Calculated properties

| Formula | Symmetry | Case | Theory | Remark | Result |
|---|---|---|---|---|---|
| 4H-silicon carbide | - | V(Si)-P(C) associate, in its lowest form at each charge | HSE06 | not checked against measurements | lowest principal value of the elastic dipole (positive if it expands the crystal) (charge -3, Fermi level at the valence band top) 13.0 eV; middle principal value of the elastic dipole (positive if it expands the crystal) (charge -3, Fermi level at the valence band top) 14.7 eV; highest principal value of the elastic dipole (positive if it expands the crystal) (charge -3, Fermi level at the valence band top) 14.7 eV |
| monoclinic hafnia | No. 14 | B(i), in its lowest form at each charge | DD-r²SCAN | not checked against measurements | lowest principal value of the elastic dipole (positive if it expands the crystal) (charge -1, Fermi level at the valence band top) 0.1 eV; middle principal value of the elastic dipole (positive if it expands the crystal) (charge -1, Fermi level at the valence band top) 7.7 eV; highest principal value of the elastic dipole (positive if it expands the crystal) (charge -1, Fermi level at the valence band top) 16.3 eV |
| theta-Al2O3 | C2/m | vacancy of O next to a vacancy of O, in its lowest form at each charge | r²SCAN | the supercell may bias an open shell's anisotropy; not checked against measurements | lowest principal value of the elastic dipole (positive if it expands the crystal) (charge -1, Fermi level at the valence band top) -6.0 eV; middle principal value of the elastic dipole (positive if it expands the crystal) (charge -1, Fermi level at the valence band top) -1.7 eV; highest principal value of the elastic dipole (positive if it expands the crystal) (charge -1, Fermi level at the valence band top) 2.3 eV |
| wurtzite aluminum nitride | - | K(Al), in its lowest form at each charge | DD-r²SCAN | not checked against measurements | lowest principal value of the elastic dipole (positive if it expands the crystal) (charge -1, Fermi level at the valence band top) 13.2 eV; middle principal value of the elastic dipole (positive if it expands the crystal) (charge -1, Fermi level at the valence band top) 26.0 eV; highest principal value of the elastic dipole (positive if it expands the crystal) (charge -1, Fermi level at the valence band top) 28.1 eV |
| diamond cubic Si | Fd-3m | interstitial Ti, in the lowest form on its migration path | PBEsol | the same calculation in r2SCAN missed its lab check | lowest principal value of the elastic dipole (positive if it expands the crystal) (charge 0) 1.9 eV; middle principal value of the elastic dipole (positive if it expands the crystal) (charge 0) 1.9 eV; highest principal value of the elastic dipole (positive if it expands the crystal) (charge 0) 2.2 eV |
| wurtzite gallium nitride | - | B(Ga)-As(N) associate, in its lowest form at each charge | r²SCAN | not checked against measurements | lowest principal value of the elastic dipole (positive if it expands the crystal) (charge +2, Fermi level at the valence band top) 2.9 eV; middle principal value of the elastic dipole (positive if it expands the crystal) (charge +2, Fermi level at the valence band top) 9.0 eV; highest principal value of the elastic dipole (positive if it expands the crystal) (charge +2, Fermi level at the valence band top) 18.7 eV |